Calculated properties

SrMoF6 in C2/m by BLYP -> net moment 0.2 μB per atom
HfZrCo2Pt2Zn2 in P-4m2 by TM -> net moment 0.3 μB per atom